First-principles data

freestanding ZrO2 membrane with (001) faces and 2 cation layers, derived from the polar oIII polymorph (Pca2_1), bare surfaces, in-plane lattice vectors optimized, as-cleaved areas, polar c-axis, faces assigned from the as-cleaved polarization; r2SCAN on r2SCAN+rVV10 geometries (remark: not checked against measurements); energy of the crystal that it was cut from relative to the bulk monoclinic (P21/c) phase: 50.0 meV per cation
a free-standing (101) film of 8 cation layers cut from polar orthorhombic (Pca21) HfO2, polar axis c, with 3 H2O taken up on each face per 36 Å² cell; r2SCAN on r2SCAN+rVV10 geometries (remark: not checked against measurements); energy of the crystal that it was cut from relative to the bulk monoclinic (P21/c) phase: 61.7 meV per cation